Simulation summary

MgBe2SeS2 (#9), uniaxial strain ε = +1.2% along [001]; CHGNet 0.3.0+D3(BJ) (machine-learned potential) (remark: without LO-TO splitting); highest zone-center phonon frequency 510 cm-1